DFT results

Crystal, System, Method, Remark, Molecular ΔE_ads (negative for binding) [eV]
amorphous SiO2 with 4.1 OH per nm², "SiH3Cl adsorbed, 1.45 nm² cell", optB88-vdW//r²SCAN+rVV10, not checked against measurements; one patch of a glass that a learned potential made; the slab has a lower form, -0.67
bare Ru(0001), "triethylaluminium adsorbed on a full inhibitor layer of (dimethylamino)trimethylsilane (bound by SiMe3(NMe2) → SiC5H14N* + ½ H2; 1.9 per nm²), 1.57 nm² cell", rev-vdW-DF2//r²SCAN+rVV10, "not checked against measurements; the inhibitors move aside, over an unknown barrier", -0.71